low-density amorphous InGaZnO4 (5.24 g/cm³), Zn atom (neighbours O at 1.89, 1.95, 1.95 and 2.27 Å; nearest metal Ga at 2.85 Å), pristine structure from quench run 7 / LAK ΔSCF on r2SCAN geometries (remark: not checked against measurements; a learned potential made the glass) / XPS chemical shift ΔEb of the Zn 2p level relative to its mean in the defect-free film: 0.66 eV